DFT results

| Formula | Symmetry | Case | Method | Remark | Surface formation energy [J m-2] |
|---|---|---|---|---|---|
| (100) monoclinic CrFe5Ni6 surface | C2/m | 6.1 Å thick film | BEEF-vdW | doubtful: it includes the strain energy of another functional's geometry | 2.12 |
| (001) tetragonal Nb4O5 surface | P4_2/nmc | 9.6 Å thick film | DFT-PBEsol | - | 2.14 |
| VRh5 | Cmmm | (010) surface, 5.6 Å film | LDA (VWN) | doubtful: it includes the strain energy of another functional's geometry | 2.66 |
| (100) tetragonal CaScSb surface | I4/mmm | 4.5 Å thick film | DFT-PBEsol | - | 0.97 |